r²SCAN gives a (111) slab of Sr₂Pd₆Si (strontium palladium silicide) (space group No. 225) a surface energy of 1.1 J/m2.
r²SCAN gives a (201) slab of Mo₂GeB₂ (space group No. 127) a surface energy of 1.4 J/m2.
r²SCAN gives a (101̄7) slab of Rh₅Cu₃Ga₁₁ intermetallic (space group No. 160) a surface energy of 1.3 J/m2.
r2SCAN+rVV10 predicts that a (111) slab of pyrochlore Pb₂Ta₂O₇ has a surface energy of 0.9 J/m2.
r2SCAN+rVV10 predicts that a (112̄0) slab of cinnabar-type HgTe has a surface energy of 0.3 J/m2.
r²SCAN predicts that a (013) slab of Rb₂GeBr₄ (space group No. 62) has a surface energy of 0.1 J/m2.
r2SCAN+rVV10 predicts that a (013) slab of Rb₃BAs₂ (space group No. 71) (remark: may be polar) has a surface energy of 0.3 J/m2.
r²SCAN gives a (210) slab of TaMo intermetallic (space group No. 221) a surface energy of 3.2 J/m2.
r²SCAN predicts that a (111) slab of La₃Cu₃Sb₄ (lanthanum copper antimonide) (space group No. 220) (remark: may be polar) has a surface energy of 1.1 J/m2.
r²SCAN gives a (112) slab of ThMnB₂ (thorium manganese boride) (space group No. 62) a surface energy of 1.6 J/m2.
r²SCAN gives the (10-17) surface of MgPtAl2O6 (space group R3) (remark: may be polar) a surface energy of 1.8 J/m2.
r2SCAN+U gives the (001) surface of Al3VO6 (space group Pc) a surface energy of 1.7 J/m2.